## Fe2Sb (P4/nmm)
LAK results
theoretical VBM–CBM gap: 0.00 eV

## Co3Ni3Cu2 (Pmm2), -1% equibiaxial strain in (100)
EAM (force field) results
energy difference ΔE with respect to the unstrained lattice: 2.260 meV atom⁻¹
⟨σ∥⟩ (tension positive): -3.271 GPa